{"compound": "solid BiI3", "system": "layered structure, space group R-3, 2 formula units per primitive cell", "method": "rev-vdW-DF2", "density [g/cm³]": 5.630, "lattice constant a [Å]": 7.592, "lattice constant c [Å]": 20.908, "lowest optical phonon wavenumber at Γ [cm-1]": 31}
{"compound": "Mn-doped polar orthorhombic Hf0.5Zr0.5O2 (Pca2₁) with Mn on 6.25% of cation sites and charge-compensating vacancies on 3.12% of O sites", "system": "zero pressure, one Hf15Zr15Mn2O62 SQS", "method": "r²SCAN+rVV10", "density [g/cm³]": 7.961, "effective polar phonon frequency [cm-1]": 304}
{"compound": "monoclinic Hf0.5Zr0.5O2, space group P21/c, doped with terbium (12.5% of cation sites) and containing 3.12% compensating oxygen vacancies", "system": "zero pressure, one Hf14Zr14Tb4O62 SQS", "method": "r²SCAN+rVV10", "density [g/cm³]": 7.918, "effective polar phonon frequency [cm-1]": 335}
{"compound": "Pca2₁ Hf0.5Zr0.5O2 with 6.25% Ge on the cation sites", "system": "(111) epitaxial film, -2% biaxial strain, alloy modeled by one Hf15Zr15Ge2O64 SQS", "method": "r²SCAN+rVV10", "density [g/cm³]": 8.277, "effective polar phonon frequency [cm-1]": 300}
{"compound": "solid Ru(C12H21O)(C5Me5) (C12H21O has SMILES C=C(C=C([O-])C(C)(C)C)C(C)(C)C)", "system": "molecular solid, space group P212121, 4 formula units in the primitive cell", "method": "rev-vdW-DF2", "density [g/cm³]": 1.372, "shortest lattice constant [Å]": 11.441, "middle lattice constant [Å]": 13.083, "longest lattice constant [Å]": 13.502}
{"compound": "Ce-doped tetragonal HfO2 (P42/nmc) with 37.5% of the cation sites substituted", "system": "zero pressure, one Hf20Ce12O64 SQS", "method": "r²SCAN+rVV10", "remark": "the tetragonal cell is distorted, and is tetragonal only on average", "density [g/cm³]": 9.067, "effective polar phonon frequency [cm-1]": 254}
{"compound": "wurtzite AlN with Sr on 12.5% of the cation sites and Si on 12.5% of the cation sites", "system": "stress-free, one quasi-random Al36Sr6Si6N48 cell", "method": "r²SCAN+rVV10", "density [g/cm³]": 3.599, "effective polar phonon frequency (perpendicular to c) [cm-1]": 579, "effective polar phonon frequency (along c) [cm-1]": 556}
{"compound": "m-phase ZrO2 (P21/c) with a germanium content of 6.25% of all cations", "system": "epitaxial constraint: polar phase (001), biaxial strain 0%, orientation of lowest energy for this phase, 1 SQS, Zr30Ge2O64", "method": "r²SCAN+rVV10", "density [g/cm³]": 5.822, "effective polar phonon frequency [cm-1]": 340}